DFT results

TPSS predicts that TaHfO4 (I41/a) (remark: doubtful) has a DOS within ~0.4 eV of EF of 0.588 states/eV per atom. PW91 predicts that Cd2Bi2O7 (C2/m) (remark: doubtful) has a DOS within ~0.4 eV of EF of 0.087 states/eV per atom. DFT-PBE gives PtSc5Sb3 (P63/mcm) (under biaxial strain of +3% in the (0001) plane) a DOS within ~0.4 eV of EF of 0.939 states/eV per atom, a total energy per atom referenced to zero strain of 19.86 meV atom⁻¹ and a mean in-plane normal stress in the tension-positive convention of 4.584 GPa. WC predicts that Sn2Ag3Co3 (R3m) (↑↓↑↓ spin stacking of (10-10) planes) has a DOS within ~0.4 eV of EF of 1.021 states/eV per atom and a max. atomic spin moment ms of 1.526 μ_B.